Computed values

| Compound | Space group | System | Theory | Work function [eV] |
|---|---|---|---|---|
| tetragonal V2MoCr | P4/mmm | (110)-oriented surface, 8.4 Å film | DFT (r2SCAN) | 4.71 |
| rhombohedral Ag4Sn2Se5 | R-3m | (10-11)-oriented surface, 7.2 Å film | HISS | 5.68 |
| NiNbP2 | P63/mmc | (11-20) surface, 8.4 Å film | r²SCAN+rVV10 | 4.58 |
| IrCu | - | (110) film, about 8 Å thick ({110} on the underlying tetragonal axes), with Ru for the outermost Cu | DFT (r2SCAN) | 5.47 |
| orthorhombic Sc3SeS2 | Immm | (100)-oriented surface, 7.4 Å film | MGGAC | 3.06 |
| monoclinic TiNiSnS3 | P21/m | sheet, 2 layers | rVV10 | 4.07 |
| beta-TiCu4 | - | (001)-oriented surface, 6.4 Å film | vdW-DF-cx | 4.62 |
| monoclinic ZrSnSe4 | P2/m | sheet, 2 layers | rev-vdW-DF2 | 6.07 |